Computed values

Within DFT (r2SCAN), monoclinic Ca-Au-Al-Sn compound CaAu3AlSn (C2/c) is found to have an interband ε2 (3 eV) of 8.9 and an interband ε2 (5 eV) of 4.5.

LaInAl (P-6m2) was studied in DFT (r2SCAN), where its interband ε2 (0.5 eV) equals 11, its interband ε2 (0.75 eV) equals 9.1, its interband ε2 (1 eV) equals 14, its interband ε2 (1.25 eV) equals 21, its interband ε2 (1.5 eV) equals 25 and its interband ε2 (2 eV) equals 15.

cubic Mg-Au-In compound MgAu2In (Fm-3m) was studied in DFT (r2SCAN), where its interband ε2 (3 eV) equals 4.4 and its interband ε2 (5 eV) equals 3.0.

Pd5Ag4Au (P4/mmm) was studied in DFT (r2SCAN), where its interband ε2 (0.5 eV) equals 6.0, its interband ε2 (0.75 eV) equals 13, its interband ε2 (1 eV) equals 18, its interband ε2 (1.25 eV) equals 18, its interband ε2 (1.5 eV) equals 16 and its interband ε2 (2 eV) equals 13.